r2SCAN gives tetragonal VIr3In2 (space group P4/mmm, no. 123) a formation energy from the elements of -0.3 eV atom⁻¹. LDA+SOC predicts that trigonal YSiTe3 (space group P-31m, no. 162) (remark: doubtful: it includes the strain energy of another functional's geometry) has a formation energy from the elements of -0.7 eV atom⁻¹. rev-vdW-DF2 gives tetragonal Zr4Ag (space group I4/mmm, no. 139) (remark: doubtful: it includes the strain energy of another functional's geometry) a formation energy from the elements of -0.1 eV atom⁻¹. r2SCAN predicts that monoclinic Sr3Ga2As4 (space group C2/m, no. 12) has a formation energy from the elements of -1.0 eV atom⁻¹.